Q: What does r²SCAN give for D019 Fe<sub>3</sub>Ga(11-20) surface?
A: The surface energy is 2.0 J/m².

Q: What does r2SCAN+rVV10 give for the (100) surface of Ga3(NO2)4(NO3)16As (I-4)?
A: The ionization potential is 6.6 eV.

Task: estimate the r²SCAN result for the (10-17) surface of Ti2Ta2C3 (R-3m) (remark: on (10−17), next to Ta).
Answer: barrier to splitting adsorbed H2O in r2SCAN 0.18 eV, transition-state energy for splitting H2O in r2SCAN -0.632 eV and energy of H2O's fragments side by side in r2SCAN -2.56 eV

Task: estimate the r²SCAN result for Sc<sub>6</sub>TeSe<sub>5</sub> (P-6m2).
Answer: shear modulus 45 GPa and Young's modulus 114 GPa

Task: estimate the a hydrogen-like model (on r2SCAN+rVV10's band mass) result for the chlorine interstitial in Hg<sub>2</sub>CdTe<sub>3</sub> (Cc) (remark: a hydrogen-like estimate).
Answer: defect's donor level by HSE06, below the conduction-band bottom 0.00 eV and defect's deepest level by HSE06, from the nearer band edge 0.00 eV

Q: What does r²SCAN give for YbMg<sub>2</sub>Bi<sub>2</sub>(11-21) surface (P-3m1)?
A: The adsorption energy of whole H2 in r2SCAN is -0.16 eV.

Task: estimate the r²SCAN result for La<sub>2</sub>ZnGe<sub>3</sub> (Imm2).
Answer: net magnetic moment 0.0 μB per atom

Q: What does r²SCAN give for InAlO<sub>2</sub> (R-3m)?
A: The formation energy is -2.4 eV per atom.

Task: estimate the the study of adsorption in the RPA (on RPBE's orbitals and r2SCAN's structures) result for Cs<sub>2</sub>PtC<sub>2</sub>(10-10) surface (P-3m1) (sites: 1).
Answer: adsorption energy of H in the RPA 0.64 eV

Task: estimate the r²SCAN result for Rb2AgIn7 (P4mm).
Answer: calculated band gap 0.0 eV

Task: estimate the r²SCAN result for a neutral missing titanium atom in thorium titanate (C2/m).
Answer: change of the net moment by a vacancy 0.00 μB

Q: What does r²SCAN give for CuAuAl<sub>2</sub>O<sub>4</sub> (P-6m2)?
A: The bulk modulus is 192 GPa.

Q: What does r2SCAN+rVV10 give for NiAuIn<sub>2</sub> (P-3m1)?
A: The net magnetic moment is 0.0 μB per atom.

Task: estimate the r2SCAN+rVV10 result for Cu<sub>2</sub>ZnSnTe<sub>2</sub>Se<sub>2</sub>(1 0 0) surface (C2).
Answer: semilocal electron affinity 4.50 eV and semilocal ionisation energy 4.69 eV

Task: estimate the r2SCAN+rVV10 result for NH<sub>4</sub>SnI<sub>3</sub> (Pnma).
Answer: volume 23 Å³ per atom

Task: estimate the HSE result for Ga<sub>4</sub>SnSb<sub>2</sub>Se (I-4).
Answer: volume 28 Å³ per atom